GAM run on cubic Ba2MgSeO6 in #225 finished: volume = 13.3 Å3/atom
r2SCAN+rVV10 run on BaAuNiAs2 in I-4m2 finished: formation energy = -0.56 eV atom⁻¹
HSE06 run on hexagonal ordered CaCuP0.5As0.5 in #187 finished: theoretical smallest direct gap = 1.406 eV, G_VRH = 50.56 GPa, Young's modulus (Voigt–Reuss–Hill average) = 122.5 GPa, C11 = 178.0 GPa, C12 = 47.33 GPa, C13 = 30.52 GPa
LDA+U run on cubic K2TiTeO6 in #225 finished: electron effective mass = 0.45 m_0
r2SCAN run on SrInAlTeSe3 in Aem2 finished: formation energy = -1.24 eV atom⁻¹
HSE06 run on tetragonal InScB2As4 in #121 (remark: doubtful: it includes the strain energy of another functional's geometry) finished: formation energy = -0.11 eV atom⁻¹
rev-vdW-DF2 run on MgGeN2 in R3m finished: lowest zone-center optical phonon frequency (negative if imaginary) = 154.5 cm-1
MS-B86bl run on monoclinic ZnTa2O6 in #12 finished: formation energy = -2.31 eV atom⁻¹
PBEsol run on InCuSnS3 in P21/m (remark: doubtful) finished: static relative permittivity = 40.9
HSE06 run on monoclinic Sr2N2Cl in #15, cell parameters taken from Ba2N2Cl (remark: doubtful: a missing or small moment may come from starting with too little spin, or none) finished: theoretical band gap = 0.00 eV
SevenNet-l3i5 (machine-learned potential) run on orthorhombic K2EuCdBiSb in #24 finished: volume = 37.6 Å3/atom
SevenNet-l3i5 (machine-learned potential) run on trigonal ScTi in #164, 2/2 SL finished: G_VRH = 29.26 GPa, Young's modulus (Voigt–Reuss–Hill average) = 79.70 GPa, polycrystalline Poisson's ratio ν (Hill average) = 0.362, polycrystalline longitudinal elastic wave velocity vl = 5.957 km s⁻¹, shear sound speed (polycrystalline) = 2.770 km s⁻¹, Debye temperature from elastic constants = 340.9 K
mBJ run on rhombohedral MgHfO3 in #148 (remark: doubtful) finished: hole effective mass (harmonic mean over directions) = 2.768 m_0
HSE12+SOC run on rhombohedral MgLa2GeO6 in #148, uniaxial [11-20] strain of +3%, laterally clamped finished: theoretical band gap = 6.40 eV
PBEsol run on tetragonal ordered Mg0.5Zn0.5PbAs2 in #82, uniaxial [100] strain of +2.4%, laterally clamped (remark: without LO-TO splitting) finished: highest phonon wavenumber at q = 0 (without LO–TO splitting) = 285 cm-1
GAM run on KLiGa2S4 in I-4 finished: theoretical band gap = 2.85 eV